With AM05, we obtain for the neutral Pd vacancy in Zr₃Pd₂In (P4/mmm, no. 123) (24-atom supercell) a density of states within about 0.4 eV of the Fermi energy of 0.970 states/eV per atom. Calculations on a neutral Mo vacancy (site 3 of 3) in TaMo3Se6Te2 (P1) (24-atom cell) with rVV10 yield a density of states within about 0.4 eV of the Fermi energy of 0.560 states/eV per atom. With HSE06 hybrid DFT, we obtain for a (101)-oriented surface of Ba₂LaRh (P4/nmm, no. 129) (8.0 Å slab) a work function φ of 2.37 eV. Calculations on a (10-11) film of PtAg2 (about 11 Å thick ({511} on the underlying cubic axes), with Cu for the outermost Ag) with DFT-LDA yield a density of states within about 0.2 eV of the Fermi energy of 0.414 states/eV per atom. Calculations on a neutral Pd vacancy in Sc3Pd2In3 (P-62m) (24-atom cell) with HSE06 hybrid DFT yield a density of states within about 0.4 eV of the Fermi energy of 0.504 states/eV per atom. Calculations on LiMgCl2Br (P21/m) with PET-OMat-S (machine-learned potential) yield a volume of 23.3 Å³ per atom. Calculations on CrAg₈ (I4/mmm, no. 139) with DFT (PBEsol) yield a single-crystal elastic constant C13 of 104.1 GPa, a single-crystal elastic constant C33 of 142.7 GPa, a single-crystal elastic constant C44 of 56.26 GPa, a highest spin moment of any atom of 3.870 μB, a ν (Hill average) of 0.362 and a longitudinal sound speed in the polycrystalline material of 4.011 km s⁻¹. With DFT (PBEsol), we obtain for the (100) surface of LaPtPdGa2 (P4/nmm) (4.3 Å film) (remark: doubtful) a density of states within about 0.2 eV of the Fermi energy of 0.587 states/eV per atom. Calculations on Br substituting for Te (site 2 of 2) in In4SbTe3 (I4/mmm) (1 in 12) with HSE06 hybrid DFT (remark: doubtful: it includes the strain energy of another functional's geometry) yield an energy of substitution of -0.31 eV. Calculations on a neutral In-on-Mg antisite defect in Mg₃Rh₃In (R3̄m, no. 166) (28-site supercell, all Δμ = 0 relative to the elemental phases) with r2SCAN meta-GGA yield an E_f of -0.33 eV. Calculations on a F substitutional on O in Cs₂RbOCl (Cmcm, no. 63) (1 of 6 replaced) with HSE06+SOC yield a calculated widest gap in the density of states around E_F of 1.778 eV and a highest spin moment of any atom of 0.009 μB. Calculations on the neutral Al vacancy (site 3 of 3) in RuCo₂Ni₃Al₆ (I4mm, no. 107) (24-site supercell, all Δμ = 0 relative to the elemental phases) with PET-OMat-S (machine-learned potential) yield an E_f of 2.80 eV. Calculations on Bi substituting for Ge (next to 4 Mo and 2 Ni) in Ni2MoGe3 (Pmc21) (1 in 12) with optB88-vdW yield a density of states within about 0.4 eV of the Fermi energy of 0.368 states/eV per atom. With DFT (PBEsol), we obtain for a (010)-oriented surface of BaSn₅Te₆ (C2/m, no. 12) (13.6 Å slab) a VBM depth below vacuum of 4.77 eV. Calculations on the (110) surface of ScZr2Fe (Pnma) (7.7 Å film) with DFT (PBEsol) yield a surface energy per unit area of 1.86 J m⁻². Calculations on TaTe₄I (P1̄, no. 2) with r2SCAN+rVV10 yield a calculated band-gap energy of 0.49 eV. Calculations on Fe₂PtAu (P4/mmm, no. 123) with r2SCAN meta-GGA yield a net magnetic moment μ of 1.65 μB/atom. With MS-B86bl, we obtain for the (100) surface of Rh2PtIn (I4/mmm) (8.0 Å film) (remark: doubtful: it includes the strain energy of another functional's geometry) a surface energy per unit area of 1.72 J m⁻². With HSE06 hybrid DFT, we obtain for an As substitutional on Si (9-fold site) in Y₃Pt₂Si₃ (Cmcm, no. 63) (1 of 18 replaced) a density of states within about 0.4 eV of the Fermi energy of 0.250 states/eV per atom. Calculations on a (100)-oriented surface of ordered Ta₀.₅Nb₁.₅C (Pmn2₁, no. 31) (7.7 Å slab) with r2SCAN meta-GGA yield a surface energy per unit area of 3.34 J m⁻². With r2SCAN meta-GGA, we obtain for Ba₄SrCaO₆ (C2/m, no. 12) a bulk modulus B_0 of 81 GPa. Calculations on a neutral Pb vacancy (next to 6 S) in Pb3S2Se (P4/mmm) (24-atom cell, from the pure elements) with DFT (PBEsol) (remark: doubtful) yield an E_f of 2.59 eV. With HSE06 hybrid DFT, we obtain for an Ag substitutional on Ti in TiMo₄ (R3̄m, no. 166) (1 of 7 replaced) an energy of substitution of 3.03 eV. Calculations on the (110) surface of half-Heusler TiRhSb (F-43m) (10.7 Å film) with DFT-LDA (remark: doubtful: it includes the strain energy of another functional's geometry) yield a surface energy per unit area of 1.89 J m⁻². Calculations on Ca₃N₂ (tricalcium dinitride) (P3̄m1, no. 164) with SevenNet-l3i5+D3(BJ) (machine-learned potential) yield a volume of 16.8 Å³ per atom. Calculations on the (110) surface of MnP-type IrSi (Pnma) (9.8 Å film) with SOGGA yield a density of states within about 0.2 eV of the Fermi energy of 0.394 states/eV per atom. With HSE06 hybrid DFT, we obtain for RbSrCl₂Br (P4/mbm, no. 127) a calculated band-gap energy of 5.90 eV. Calculations on a neutral Se vacancy (site 7 of 9) in Ti2Sn3SSe9 (P1) (30-atom cell, from the pure elements) with MS-PBEl (remark: doubtful: it includes the strain energy of another functional's geometry) yield an E_f of 0.53 eV. Calculations on a Ni substitutional on Co (11-fold site) in MnCo₅Ge₃ (P6₃/mcm, no. 193) (1 of 20 replaced) with PET-OMat-S (machine-learned potential) (remark: not the ground state) yield an energy of substitution of -0.21 eV. Calculations on a (112̄0)-oriented surface of BaPdAg₂ (R3̄m, no. 166) (6.9 Å slab) with HSE06 hybrid DFT yield a density of states within about 0.2 eV of the Fermi energy of 0.410 states/eV per atom. With SevenNet-l3i5 (machine-learned potential), we obtain for a neutral Fe vacancy in FePtNi2 (I4/mmm) (32-atom cell, from the pure elements) an E_f of 1.54 eV. With DFT (PBEsol), we obtain for a (001)-oriented surface of BaAsF (Cmcm, no. 63) (10.8 Å slab) (remark: doubtful) a work function φ of 2.92 eV.